According to HSE06@PBE, orthorhombic Ga₂InP₃ (Cmc2₁) (uniaxial [100] strain of +2%) has a theoretical smallest valence-to-conduction band gap at the same k-point of 1.734 eV. According to HSE06@PBE, an ultrathin sheet of ZrSSe (strained +2% along both in-plane axes) has a theoretical smallest valence-to-conduction band gap at the same k-point of 2.382 eV.